Calculated properties

Calculations on monoclinic Al2Ga2InAs5 (Cm) with GGA-PBE yield a harmonic mean of the directional hole effective masses of 0.098 m_e. Calculations on a (101) surface slab of NiRu (slab thickness ca. 8 Å, Miller indices {111} in the underlying cubic lattice, Ag substitution at the outermost Ni positions) with GGA-PBE yield a DOS near E_F (about ±0.2 eV) of 1.368 states/eV per atom. Calculations on trigonal Mo4S3Te5 (P3m1) with rev-vdW-DF2 yield a calculated ε(lowest unoccupied) − ε(highest occupied) of 0.048 eV. With GGA-PBE, we obtain for the (11-20) surface of MgCdZn2S4 (P3m1) (9.8 Å film) a CBM depth below vacuum of 3.46 eV. Calculations on the (010) monoclinic AlInPAs surface (Pm) (d_slab = 10.2 Å) with PBE0@PBE yield a calculated band-gap energy of 2.11 eV. Calculations on rhombohedral Si2CGe (R3m) with GGA-PBE yield a DOS near E_F (about ±0.4 eV) of 0.193 states/eV per atom. Calculations on the (100) monoclinic Mo5W surface (P2/m) (d_slab = 8.1 Å) with r²SCAN yield a surface energy per unit area of 3.33 J/m2. With HSE06@PBE, we obtain for the (11-20) trigonal ZnCdMgTe3 surface (P3m1) (d_slab = 4.5 Å) a calculated E_g (direct) of 3.044 eV.